DFT results

At the SevenNet-l3i5+D3(BJ) (machine-learned potential) level, the neutral v_C defect (site 3 of 3) in SnSi5C6 [P31m, trigonal] (supercell size: 36 atoms, reference: pure elements) shows a formation energy E_f of 1.64 eV.
At the SevenNet-l3i5 (machine-learned potential) level, a neutral W-on-Nb antisite in WNbSi4 [C2/m] (36-atom cell, from the pure elements) shows a formation energy E_f of 0.65 eV.
According to SevenNet-l3i5 (machine-learned potential), the neutral Al_P defect (site 1 of 4) in ordered In0.8Al0.2As0.2P0.8 [Cm, monoclinic] (supercell size: 30 atoms, reference: pure elements) has a formation energy E_f of 2.31 eV.
At the rev-vdW-DF2 level, the neutral Se_Te defect (site 1 of 3) in ordered Sb2Se0.5Te2.5 [P-1, triclinic] (supercell size: 30 atoms, reference: pure elements) shows a formation energy E_f of -0.12 eV.
At the MACE-MPA-0 (machine-learned potential) level, the neutral v_Ni defect (site 2 of 2) in Ni3CoSi8 [Cmmm, orthorhombic] (supercell size: 24 atoms, reference: pure elements) shows a formation energy E_f of 2.46 eV.
According to PET-MAD-S 1.6 (machine-learned potential), the neutral v_Hf defect (site 1 of 2) in a sheet of ordered HfTe1.5S1.5 (supercell size: 32 atoms, reference: pure elements) has a formation energy E_f of 4.85 eV.
At the PET-OMat-S (machine-learned potential) level, the neutral v_Bi defect in BiLiO3 [R-3, rhombohedral] (supercell size: 40 atoms, reference: pure elements) shows a formation energy E_f of 9.20 eV.
At the r2SCAN+D4 level, the neutral v_Cd defect (site 4 of 4) in Cd6SSe5 [R3, rhombohedral] (supercell size: 24 atoms, reference: pure elements) (remark: doubtful: it includes the strain energy of another functional's geometry) shows a formation energy E_f of 4.11 eV.
At the r2SCAN level, the neutral Ge_Si defect (site 3 of 7) in ordered Ge0.125Si0.875 [P1, triclinic] (germanium-rich, 32 atoms/cell) (remark: doubtful: it includes the strain energy of another functional's geometry) shows a formation energy E_f of 0.05 eV.
According to PBE, a neutral As vacancy in Ga2NAs [P3m1] (36-atom cell, from the pure elements) (remark: doubtful: it includes the strain energy of another functional's geometry) has a formation energy E_f of -0.27 eV.
At the PET-OMat-S+D3(BJ) (machine-learned potential) level, the neutral S_Mo defect (site 4 of 4) in ordered MoS1.5Te0.25Se0.25 [Cm, monoclinic] (supercell size: 24 atoms, reference: pure elements) shows a formation energy E_f of 4.84 eV.
At the PET-OMat-S (machine-learned potential) level, a neutral B vacancy in YB6 [Pm-3m] (28-atom cell, B-rich) shows a formation energy E_f of 2.68 eV.
At the PBE+D3(BJ) level, the neutral v_O defect (next to 3 Mg and 3 Zn) in ZnMg2O3 [P21/m, monoclinic] (supercell size: 24 atoms, reference: pure elements) (remark: doubtful: it includes the strain energy of another functional's geometry) shows a formation energy E_f of 5.08 eV.
At the PBE+D3(BJ) level, the neutral Si_C defect (site 3 of 5) in ordered Ge0.2Si0.8C [R3m, rhombohedral] (supercell size: 40 atoms, reference: pure elements) (remark: doubtful: it includes the strain energy of another functional's geometry) shows a formation energy E_f of 3.65 eV.
According to rev-vdW-DF2, the neutral v_Si defect in SiO2 [I4/mcm, tetragonal] (silicon-rich, 24 atoms/cell) has a formation energy E_f of 13.08 eV.
At the PET-OMAD-S (machine-learned potential) level, a neutral S vacancy (site 2 of 4) in WSSe [Pm] (24-atom cell, from the pure elements) (remark: doubtful: it includes the strain energy of another functional's geometry) shows a formation energy E_f of 3.52 eV.